Simulation summary

According to HSE, an N vacancy with added O near the interface of SiO2 on Si3N4 (model 2) (0.0 Å into the amorphous Si3N4 from interface 1) (remark: one site in one model) has a net spin polarization N↑ − N↓ in charge state 0 of 1 μ_B, a shortest interatomic distance from the O atom to a bonded neighbour, Si, charge state 0 of 1.608 angstrom, an atomic charge of O in the intrinsic atomic orbital basis, charge state 0 of -0.91 e and a max. Hirshfeld spin per atom (Si, q = 0) of 0.62 μ_B.
According to r2SCAN+rVV10//rev-vdW-DF2, the dissociation of adsorbed SiF₄ into adsorbed SiF₃ and F on the Co/Si-terminated CoSi₂(110) surface (remark: the same calculation in rev-vdW-DF2 missed its lab check) has a reaction barrier measured from the adsorbed reactant of 0.86 eV and a transition-state level on the energy profile, with the gas-phase reactant as zero of 0.55 eV.
At the LAK on r2SCAN geometries level, ZnO in the P63mc structure containing 8.8×10²⁰ cerium impurities per cubic centimeter on 2.08% of the zinc lattice positions (periodic array of neutral dopants, at the undoped r2SCAN lattice, site symmetry m, no spin-orbit coupling) (remark: not checked against measurements; another form is close in energy, and other methods may prefer it; the relaxation didn't fully converge) shows a mean energy of the minority-spin Ce f level in the conduction band (above the valence band edge) of 4.78 eV, a bottom of the minority-spin Ce f level in the conduction band (above the valence band edge) of 4.24 eV, a top of the minority-spin Ce f level in the conduction band (above the valence band edge) of 5.66 eV, a filling of the minority-spin Ce f level in the conduction band of 0.0 % and a share on Ce of the minority-spin Ce f level in the conduction band of 79 %.
At the HSE level, Pt on Ti's site in tetragonal SrTiO3 in I4/mcm (net spin 0 μB at charge 0 and 1 μB at charge -1) (remark: depends on the cell's size; may include a distortion of the host itself; such barriers missed their lab check, and real ones can be far lower) shows a classical h⁺ capture barrier (CCD curve crossing, q_initial = -1) of 0.66 eV.
At the HSE06 ΔSCF on r2SCAN+rVV10 geometries level, a Si atom (bonded to 2 H and 2 N) of intact adsorbed SiH2(NMe2)2 on a-HfO₂ with OH coverage of 6.7 nm⁻² (coverage 0.84 per nm²) (remark: not checked against measurements; one small patch, and a learned potential made the glass) shows a core-level Si 2p3/2 binding-energy shift (relative to Si bonded to 2 H and 2 N in gaseous SiH2(NMe2)2) of -0.45 eV.
According to DD-PBE0 on HSE06 geometries, an indium-on-tin substitution in cassiterite (tin(IV) oxide) (charge +1, spin 1, about C2v symmetry, nucleus: Sn with 6 O at 2.04 to 2.07 Å, 4.76 Å from the atom with the most spin, mean of 2 alike) has an atomic spin population (Voronoi partitioning) of 0.000 electrons.
At the r²SCAN level, a complex of a scandium-on-magnesium substitution and a vacancy on the oxygen sublattice in cubic magnesium monoxide in No. 225 (in its lowest form at each charge) (remark: not checked against measurements) shows an algebraically smallest eigenvalue of P_ij, the elastic dipole tensor, in the +1 charge state with E_F at the valence-band edge (positive if the crystal expands) of 6.4 eV, a middle of the three eigenvalues of the elastic dipole P, charge state q = +1, Fermi level pinned at the VBM, P > 0 for expansion of 6.4 eV and a highest elastic dipole principal value for the defect with charge +1, Fermi level at the top of the valence band (expansion positive) of 7.1 eV.
At the r2SCAN ΔSCF on r2SCAN+rVV10 geometries level, an N atom (in C6H18N3Zr; bonded to 2 C and Zr; one of 2 alike) of the adsorbed product of the step O-H* + Zr(NMe2)4 → O-Zr(NMe2)3* + HNMe2 on chlorinated α-Al2O3(0001), with 5.1 terminal Cl and 5.1 bridging OH per nm² (coverage 0.73 per nm²) (remark: its lab check passed, but had no case like this; the product may have lower forms) shows a N 1s core ionization energy (relative to the vacuum level of the surface with no adsorbate, calibrated using one experimental peak) of 404.91 eV.
According to r²SCAN, an O atom (bonded to 2 Ga and 1 Zn; 3.14 Å from the defect) at an O vacancy (charge +2; the missing O was bonded to 3 Ga; nearest metals Ga at 1.5 Å, Ga at 2.0 Å, Ga at 2.8 Å, Ga at 3.0 Å and Ga at 3.4 Å) in amorphous Ga-Zn oxide (Ga:Zn = 5:1) (remark: not checked against measurements; a learned potential made the glass; without the cell's charged background, about 0.2 eV higher per unit of positive charge; with the core hole its sign may differ) has an initial-state O 1s core-level binding energy shift relative to the O average in the defect-free film of -0.69 eV and an initial-state chemical shift of the O 1s XPS binding energy from the same atom's defect-free value of -0.45 eV.
At the rev-vdW-DF2//r2SCAN+rVV10 level, the reaction O-H* + Ti(OtBu)4 → O-Ti(OtBu)3* + tBuOH (first ligand exchange) on (101) surface of α-cristobalite SiO₂ with 4.9 Q³ silanols per nm² (1.63 nm² cell) (remark: r2SCAN+rVV10 missed its lab check on barriers) shows an activation energy from the adsorbed state of 0.52 eV, an energy of the activated complex with the isolated reactants taken as zero of -0.69 eV, a reverse barrier height measured from the adsorbed product state of 0.11 eV and an overall energy barrier including desorption (largest rise from any state to a subsequent one) of 0.52 eV.
At the HSE06 on r2SCAN geometries level, an O atom (bonded to 3 In and 1 Zn; 2.75 Å from the defect) at an O vacancy with one H 2.8 Å away (charge -1; as H on metal; the missing O was bonded to 3 In; the metals nearest to the vacant site are In at 1.5 Å, In at 1.9 Å, In at 2.3 Å, In at 2.8 Å and In at 3.4 Å) in non-crystalline In-Zn oxide of metal composition In:Zn = 5:1 (remark: such values missed their lab check; a learned potential made the glass; metals trap two of the electrons, and in HSE06 such forms are almost never as stable as charge +1) shows an oxygen-17 quadrupolar coupling C_Q of 2.62 MHz.
According to r2SCAN-D4//rev-vdW-DF2, solid Ru(C7H9O2)3 (C7H9O2 has SMILES CC(=O)C1=C([O-])CCC1) (molecular crystal, space group P21/c, 4 formula units per primitive cell, hypothetical packing copied from the Al analogue) (remark: the same calculation in rev-vdW-DF2 missed its lab check on differences between like compounds) has a vibrationless sublimation energy Δ_subE at 0 K of 174.9 kJ/mol, a subl. enthalpy (298 K, ΔE_static − 2RT approximation) of 169.9 kJ/mol and a dispersion component (D4) of the static energy of sublimation of 107.5 kJ/mol.
According to r2SCAN+rVV10, the reaction Hf-N + HCl → Hf-Cl + H-N of one molecule with one Hf-N bond in amorphous Hf2Si2O5N2 (lowest found in a search over such bonds) (remark: barely checked against measurements; a learned potential made the glass; probably about 0.2 eV too low, to judge by coupled cluster on molecules; the search is unsure in glasses with a metal; the molecule may have easier ways to react; the attacked bond doesn't fully break) has a transition state energy E_TS (referenced to the free gas and pristine glass) of 0.68 eV.
According to B3LYP-D4/C-PCM, the Ge–Sn oxidation reaction between HO₂⁻ and the GeF₃–SnH₃ molecular cluster model of GeSn in aqueous solution (3 further explicit waters, etchant at 1 mol/L, multistep oxidation) (remark: this method missed its lab check; another path, with a much lower barrier, may be taken instead; a lower path may exist) has a Gibbs energy change at 25 °C on going from the structure at the foot of the ωB97M-V barrier to the one at its top of 56.2 kJ/mol.
At the r2SCAN on HSE06 geometries level, N on O's site next to Ta on Zr's site in monoclinic ZrO2 in P21/c (charge -1, spin 1/2, on the O site with 4 Zr at a mean 2.21 Å, about C1 symmetry, nucleus: O with 1 Ta at 2.13 Å and 3 Zr at 2.19 to 2.28 Å, 2.13 Å from the atom with the most spin) (remark: in a test radical the isotropic part was over 25% off the all-electron value) shows a ¹⁷O Fermi contact term of -2.34 MHz and an axial component of the ¹⁷O hyperfine tensor, (A∥ − A_iso)/2 of -4.47 MHz.
According to r2SCAN+rVV10, the reaction P=O + HCl → P(Cl)-OH of one molecule with one P=O bond in phosphosilicate glass with one P to eight Si (modelled as Si32P4O74) (at one 1.45 Å bond picked as typical, with the attacked P bonded to O at 1.45, O at 1.55, O at 1.55 and O at 1.59 Å, and the double bond's O to 1 P, in the product) (remark: the glass is a bond-switching model) has a Bader effective charge of the P being attacked of 3.62 e, a Bader atomic charge of O in the double bond of -1.42 e, a QTAIM charge of the molecule's Cl atom of -0.58 e and a net Bader charge on the transferring H of 0.67 e.